{"formula": "cryolite-type Na3LuF6", "sg": "P21/c", "xc": "r²SCAN", "formation energy [eV per atom]": -3.50}
{"formula": "GeScSbS4", "sg": "No. 119", "xc": "PET-MAD-S 1.6 (machine-learned potential)", "lowest optical phonon at the zone centre (negative if imaginary) [cm⁻¹]": -181.9}